Calculated properties

At the r2SCAN+rVV10 level, tetragonal cadmium manganese telluride (Cd3Mn2Te5) (space group No. 119) (at T = 300 K) shows a cubic anharmonicity of the forces at classical thermal amplitudes as a percentage of the harmonic term of 24, a percentage of the inverse lifetime of heat-carrying phonons due to four-phonon collisions of 32 and a Wigner coherence term as a percentage of total κL of 3.